Computed values

HSE06 hybrid DFT predicts that substitutional Cu on the W site in freestanding 2H-WSe2 monolayer (remark: the spin is unsure; such sites, shapes and spins missed their lab check) has a total spin magnetization for charge state +1 of 4 μ_B and a total spin magnetization for charge state -2 of 3 μ_B.
LAK gives hcp Ru in P63/mmc (remark: not checked against measurements) a total Fermi surface area, summed over both spins of 66.6 Å⁻², an average carrier speed at the Fermi level of 7.62 ×10⁵ m/s and a g(EF), electronic density of states per atom at the Fermi level of 0.770 states/(eV atom).
DFT (PBEsol) predicts that 6-atom Ru cluster on a free-standing MoS2 monolayer with 1/16 of the top-layer S atoms removed (most stable structure located, not reacted with the substrate) (remark: the same calculation in r2SCAN+rVV10 missed its lab check) has a per-atom energy with the bulk metal as zero of 2.17 eV and a binding energy per atom relative to free atoms (positive = bound) of 5.60 eV.
rev-vdW-DF2 predicts that CoF2* on Co/Si-terminated CoSi(100) (remark: some starts fell apart, so it may be short-lived) has a shortest adsorbate-to-substrate Co–Si bond distance of 2.20 Å, a nearest-neighbor distance from adsorbate Co to surface Co of 2.43 Å, a shortest adsorbate-to-substrate F–Co bond distance of 1.98 Å and a longest Co–F bond in the adsorbed species of 1.92 Å.
HSE06 hybrid DFT predicts that the N_Si defect in beta-Si3N4 in P63/m, hexagonal (charge +2, spin 1/2, about Cs symmetry, nucleus: Si with 4 N at 1.72 to 1.73 Å, 1.72 Å from the atom with the most spin, the higher in isotropic coupling's size of 2 such) (remark: the isotropic part lacks core polarization) has a Fermi-contact hyperfine coupling a for silicon-29 of 32.3 MHz and an anisotropic HF interaction constant b for ²⁹Si (defined by A∥ = a + 2b) of 0.53 MHz.
DD-r2SCAN gives the B_i defect in zinc-blende Si0.5Ge0.5 in F-43m, cubic (ordered alloy, total magnetic moment 1 μB for q = 0 and 0 μB for q = -1, metastable configuration for q = 0) (remark: one charge is never the lowest (negative U); the carrier changes its orbital on the way; from an extrapolated curve; such barriers missed their lab check, and real ones can be far lower) a classical barrier for electron capture at charge state 0 (configuration-coordinate diagram) of 0.08 eV.
DFT (PBEsol) gives Mg-doped polar orthorhombic Hf0.5Zr0.5O2 (Pca2₁) with Mg on 3.12% of cation sites and charge-compensating vacancies on 1.56% of O sites ((001) film, in-plane biaxial strain -1%, a single quasi-random Zr16Hf15MgO63 configuration) (remark: not checked against measurements) a cell length a of 5.181 Å, a unit-cell edge b of 4.983 Å and a lattice constant c of 5.101 Å.
RPBE predicts that the Ti adatom on the mixed Si/Ti-terminated TiSi(110) surface (FeB structure) (surface reconstruction not considered) (remark: the same calculation in r2SCAN missed its lab check on pure metals' adatoms; a lower path may exist; uses lower magnetic states in which it wasn't relaxed; another, rearranged cut of this plane is lower; this ideal face wouldn't be stable in equilibrium) has an activation energy for migration across [001] of 2.31 eV and an Arrhenius activation energy for diffusion (formation + migration) at right angles to [001], stoichiometric material at 300 °C of 3.22 eV.
r2SCAN+rVV10 gives sphalerite-type Al0.75Sc0.25N with Zr occupying 18.8% of the cation sublattice and compensating vacancies occupying 6.25% of it (relaxed lattice parameters and positions (zero stress), one Al24Sc12Zr9N48 SQS, no configurational averaging) (remark: not checked against measurements) an E − Ewz of 155.8 meV per formula unit.
r2SCAN meta-GGA gives an O atom (bonded to 3 In and 1 Ga; to 3 In without the defect; 3.04 Å from the defect) at an O vacancy holding one H (charge +1; as H on metal; the missing O was bonded to 3 Ga and 1 Zn; nearest metals Ga at 2.1 Å, Zn at 2.2 Å, Ga at 2.4 Å, Ga at 2.5 Å and Ga at 3.1 Å) in reduced-density amorphous InGaZnO4 (ρ = 5.53 g cm⁻³) (remark: such values missed their lab check; a learned potential made the glass; the structure isn't a minimum in HSE06) a ¹⁷O QCC (C_Q) of 2.26 MHz and a quadrupolar asymmetry parameter ηQ of 0.64.
PBEsol (partly with r2SCAN force constants) + T-matrix and Boltzmann transport predicts that Ta on B's site in BN in F-43m (charge +2, no free-carrier scattering, 1e20 defects/cm³) (remark: the same calculation in r2SCAN missed its lab check on dopants that give free carriers; the defect's scattering is probably a little low; from a small supercell, whose images affect the defect strongly) has a lattice thermal conductivity κL at 200 K of 259 W m⁻¹ K⁻¹, a lattice thermal conductivity κL at 400 K of 247 W m⁻¹ K⁻¹ and a lattice thermal conductivity κL at 600 K of 226 W m⁻¹ K⁻¹.
HSE06 hybrid DFT gives Ge_i diffusion in zinc-blende InP in F-43m, cubic (path: the lowest for long-range travel, charge +2) (remark: the same calculation in r2SCAN missed its lab check) a ΔVm (> 0 if the migration barrier rises under compression) of 3.3 Å3, a rate of change of the diffusion barrier with equibiaxial tensile strain in the (001) plane of -13 meV/%, a smallest signed change in migration barrier per unit tensile strain over all orientations, uniaxial stress along [110] of -32 meV/% and a maximum strain derivative of the migration barrier over orientations, uniaxial stress along [110] (tensile strain positive) of 19 meV/%.
PBE0-D3(BJ)//ωB97X-D3(BJ) gives the dissociation of gaseous SiH into Si and H atoms (remark: not checked against measurements) a bond dissociation energy at 0 K of 2.97 eV.
ωB97M-V//PBE0-D3(BJ) predicts that the gas-phase reaction VH4 + NH3 → VH3(NH2) + H2 (remark: not checked against measurements) has a molar enthalpy of reaction, Δ_rH_m, at 298 K of -127.4 kJ mol⁻¹, a reaction Gibbs energy, ΔrG, at T = 298 K and p = 1 bar of -123 kJ mol⁻¹, a reaction Gibbs energy, ΔrG, at T = 500 K and p = 1 bar of -121 kJ mol⁻¹ and a reaction Gibbs energy, ΔrG, at T = 700 K and p = 1 bar of -121 kJ mol⁻¹.
harmonic transition-state theory on rev-vdW-DF2 gives Mo(NH)* → MoN* + H* on the Mo/N-terminated β-Mo2N(001) surface (remark: this method missed its lab check on barriers) a log₁₀(k_−1/s⁻¹), reverse step, per site with θ = 1 for each reacting adsorbate, T = 300 °C of 3.3.
optB86b-vdW predicts that a 4-layer WS2 slab with an AbA-CaC-AcA-CbC stacking sequence (anion positions in capital letters, lowest atomic plane first) (remark: not checked against measurements) has an interlayer distance between the facing atomic planes of layers 1 and 2 from the bottom of 3.067 Å, an interlayer distance between the facing atomic planes of layers 2 and 3 from the bottom of 3.073 Å and an interlayer distance between the facing atomic planes of layers 3 and 4 from the bottom of 3.067 Å.